First-principles data

bare Cu(111) surface versus an amorphous Si3N4 surface with 4.3 NH2 per nm² and 4.3 NH per nm², initial uptake of MoF6 with no inhibitor, precursor partial pressure 10 Pa
functional: transition-state theory on r2SCAN+rVV10 (no better than guessing on published processes)
remark: this method missed its lab check on sticking probabilities; first steps on ideal surfaces, not a film's selectivity; one patch of a glass that a learned potential made; the limits are for a further step that takes 1 s or no time; the slab has a lower form; this approach missed its lab check on selectivity
lower limit of log10 of the uptake rate on Cu(111) over that on Si3N4 (250 °C): -7.4
lower limit of log10 of the uptake rate on Cu(111) over that on Si3N4 (400 °C): -8.2
lower limit of log10 of the uptake rate on Cu(111) over that on Si3N4 (550 °C): -8.5
upper limit of log10 of the uptake rate on Cu(111) over that on Si3N4 (250 °C): 0.2
upper limit of log10 of the uptake rate on Cu(111) over that on Si3N4 (400 °C): 1.0
upper limit of log10 of the uptake rate on Cu(111) over that on Si3N4 (550 °C): 1.7